Simulation summary

We ran r2SCAN meta-GGA on Ge1 Hf1 O6 Si1 (P1, #1) (remark: doubtful: it includes the strain energy of another functional's geometry) and found that its excess enthalpy over a mechanical mixture of C2 GeSi2O6 and C2 GeHf2O6 is 17.21 meV per atom.